First-principles data

formula, space group, theory, remark, mean electron effective mass [m_e]
In2BP3, I-4m2, LAK, doubtful, 0.21
FrCs2I2Br, Cm, DFT-r2SCAN, -, 0.36